Computed values

| crystal | space group | case | method | remark | density-of-states mass of the electrons in HSE06 [mₑ] |
|---|---|---|---|---|---|
| BaMg3Ga2Ge2O10Cl2 | P-1 | - | HSE06 with spin-orbit coupling where it matters, at 300 K | - | 0.37 |
| chalcopyrite Ga0.5Al0.5N | - | - | HSE06 with spin-orbit coupling where it matters, at 300 K | - | 0.26 |
| NdInO3 (neodymium indium oxide) | Pnma, No. 62 | - | HSE06 with spin-orbit coupling where it matters, at 300 K | without spin-orbit coupling | 0.39 |
| Mg4CdO5 | I4/m | - | HSE06 with spin-orbit coupling where it matters, at 300 K | - | 0.33 |
| SrCa2CdO4 | R-3m, No. 166 | - | HSE06 with spin-orbit coupling where it matters, at 300 K | - | 0.50 |
| Ga2Si2O7 | C2/c, No. 15 | carriers: electrons | HSE06 with spin-orbit coupling where it matters, at 300 K | - | 0.41 |
| zircon-type yttrium orthoarsenate | - | - | HSE06 with spin-orbit coupling where it matters, at 300 K | - | 0.47 |
| Li2GdScNb20O32 | P1, No. 1 | carriers: electrons | HSE06 with spin-orbit coupling where it matters, at 300 K | without spin-orbit coupling | 5.87 |
| BeO (beryllia) | Fm-3m, No. 225 | - | HSE06 with spin-orbit coupling where it matters, at 300 K | - | 1.27 |
| Ca7MgCd2O10 | Cm | carriers: electrons | HSE06 with spin-orbit coupling where it matters, at 300 K | - | 0.40 |
| GeO(SO4) | C2/c, No. 15 | - | HSE06 with spin-orbit coupling where it matters, at 300 K | - | 0.67 |
| MnFeSnSb2(PO4)6 | R3 | carriers: electrons | HSE06 with spin-orbit coupling where it matters, at 300 K | without spin-orbit coupling | 0.45 |
| LuAlTe3 | Cmc21 | carriers: electrons | HSE06 with spin-orbit coupling where it matters, at 300 K | - | 0.97 |
| ThTeS | Pnma | carriers: electrons | HSE06 with spin-orbit coupling where it matters, at 300 K | - | 0.74 |
| inverse spinel Mg2TiO4 | Imma | - | HSE06 with spin-orbit coupling where it matters, at 300 K | - | 2.33 |
| GaAsO4 | I-4 | - | HSE06 with spin-orbit coupling where it matters, at 300 K | - | 0.50 |
| SrGeO2(OH)2 | Fdd2 | - | HSE06 with spin-orbit coupling where it matters, at 300 K | - | 0.43 |
| Ga2Ge2O7 | P2/m, No. 10 | - | HSE06 with spin-orbit coupling where it matters, at 300 K | - | 0.29 |
| MgAl4O7 | C2/c, No. 15 | carriers: electrons | HSE06 with spin-orbit coupling where it matters, at 300 K | - | 0.41 |
| CaScAl3O7 | P21, No. 4 | - | HSE06 with spin-orbit coupling where it matters, at 300 K | - | 0.50 |
| CaGaAl3O7 | C2, No. 5 | carriers: electrons | HSE06 with spin-orbit coupling where it matters, at 300 K | - | 0.43 |
| HoOCl (holmium oxide chloride) | P4/nmm, No. 129 | - | HSE06 with spin-orbit coupling where it matters, at 300 K | without spin-orbit coupling | 0.49 |
| ZnGa4SnSi3O15 | P21/m, No. 11 | carriers: electrons | HSE06 with spin-orbit coupling where it matters, at 300 K | - | 0.47 |
| Si2O3Cl2 | I-42d, No. 122 | - | HSE06 with spin-orbit coupling where it matters, at 300 K | - | 0.51 |
| Mg5Zn2O7 | R-3m, No. 166 | - | HSE06 with spin-orbit coupling where it matters, at 300 K | - | 0.54 |
| Mg7Zn5O12 | P4/mmm, No. 123 | - | HSE06 with spin-orbit coupling where it matters, at 300 K | - | 0.29 |
| Ga2AlRhO6 | P21/m, No. 11 | carriers: electrons | HSE06 with spin-orbit coupling where it matters, at 300 K | - | 2.82 |
| InGaO3 | Pnma, No. 62 | - | HSE06 with spin-orbit coupling where it matters, at 300 K | - | 0.26 |
| rock-salt CaO | Fm-3m | - | HSE06 with spin-orbit coupling where it matters, at 300 K | - | 1.28 |
| SrSiO2(OH)2 | Fdd2, No. 43 | - | HSE06 with spin-orbit coupling where it matters, at 300 K | - | 0.44 |
| Mg3Be8Al6Ge2N16 | P-3m1 | - | HSE06 with spin-orbit coupling where it matters, at 300 K | - | 0.43 |
| Zn3BeAl8O16 | P-4m2, No. 115 | - | HSE06 with spin-orbit coupling where it matters, at 300 K | - | 0.40 |